1. Zn2PbN (P6_3/mmc): DFT-r2SCAN ΔEf 0.21 eV atom⁻¹